DFT results

crystal	case	functional	remark	thermochemical threshold energy at 0 K [eV]
RuCl(CO)3⁻ formation through loss of neutral CO in DEA to gaseous RuCl(CO)4	-	PBE0-D3(BJ)//ωB97X-D3(BJ)	not checked against measurements	-1.64
gas-phase ion-pair formation e⁻ + MeCp → C5H4⁻ (SMILES [C]1C=CC=C1) + CH3⁺ + e⁻	parent molecule: methylcyclopentadienyl radical	PBE0-D3(BJ)//ωB97X-D3(BJ)	not checked against measurements	12.77
gas-phase dissociative ionization e⁻ + SiCl3(Me-amd) → SiCl2(Me-amd) + Cl⁺ + 2 e⁻	Me-amd: N,N'-dimethylacetamidinato	ωB97M-V//ωB97X-D3(BJ)	not checked against measurements	17.69
gas-phase dissociative ionization e⁻ + AlMe2(O2CH) → AlMe2⁺ + O2CH + 2 e⁻	-	B2GP-PLYP-D3(BJ)//ωB97X-D3(BJ)	not checked against measurements	12.24
gas-phase ion-pair formation e⁻ + SnMeI3 → SnMeI2⁺ + I⁻ + e⁻	-	r²SCAN-D4//ωB97X-D3(BJ)	not checked against measurements	6.77
the gas-phase dissociative electron attachment e⁻ + GaMe(OSiMe3) → GaMe + OSiMe3⁻	-	B2GP-PLYP-D3(BJ)//ωB97X-D3(BJ)	not checked against measurements	0.28
the gas-phase dissociative ionization e⁻ + MeCp → C6H6 (SMILES CC1=CC=C[C]1) + H⁺ + 2 e⁻	parent molecule: methylcyclopentadienyl radical	PBE0-D3(BJ)//ωB97X-D3(BJ)	not checked against measurements	18.37
reaction MoO(g) + e⁻ → Mo⁺(g) + O⁻(g) + e⁻	-	CCSD(T)//ωB97X-D3(BJ)	not checked against measurements; some of this molecule's thresholds have a large triples correction	11.02
dissociative ionization of gaseous W(NH2) by electron impact yielding W⁺ + NH2 + 2 e⁻	-	CCSD(T)//ωB97X-D3(BJ)	not checked against measurements; a ground state's spin is unsure	11.44
TeBr3 + Br⁻ channel of DEA to gaseous TeBr4	-	r²SCAN-D4//ωB97X-D3(BJ)	not checked against measurements	-1.48
the gas-phase dissociative ionization e⁻ + AlMe(CF3) → Al(CF3) + CH3⁺ + 2 e⁻	-	r²SCAN-D4//ωB97X-D3(BJ)	not checked against measurements	12.15
gas-phase dissociative electron attachment e⁻ + TiCp(OMe)3 → Ti(OMe)3⁻ + Cp	-	PBE0-D3(BJ)//ωB97X-D3(BJ)	not checked against measurements	2.98